C6H8N3S5Re [P-1]
functional: r2SCAN+D3(BJ)
bulk modulus K: 13 GPa

tetragonal V$_{5}$Ru$_{4}$Ir [P4/mmm]
functional: LAK
remark: doubtful: it includes the strain energy of another functional's geometry
formation enthalpy: -0.33 eV/atom

stannous sulfide (SnS), atomically thin sheet
functional: r2SCAN
remark: doubtful: it relaxed to a cell whose proportions differ from the given one's by over 8%
average electron effective mass: 0.26 m0

beta-tungstia [Pbcn]
functional: r2SCANh
computed minimum vertical band gap: 2.622 eV
measured: WO3 (P21/c): smallest direct gap = 3.5 eV (direct optical gap, photoelectrochemical)

tetragonal Cs$_{2}$PdCdBr$_{6}$ [I4/mmm]
functional: TASK
computed band gap: 1.32 eV

RuRhPtAl [F-43m]
functional: PBEsol
computed band gap: 0.00 eV

Ag3NO3Se [R3c]
functional: PBEsol
reciprocal of the direction-averaged inverse hole effective mass: 1.396 m0

Fe3Au8 [C2/m], spins alternating (010) planes
functional: r2SCAN+rVV10
atomic volume: 16.2 Å³/atom